Simulation summary

- Mn2GaPo (I4/mmm): r²SCAN magnetization μ_0M (r2SCAN) 0.00 T
- Co2B (I4/mcm): r²SCAN magnetization μ_0M (r2SCAN) 1.23 T, anisotropy field μ0H_A (self-consistent r2SCAN) -4.3 T, (BH)max upper limit (r2SCAN, self-consistent) 0 kJ/m³, self-consistent magnetic hardness factor κ at the r2SCAN level 0.00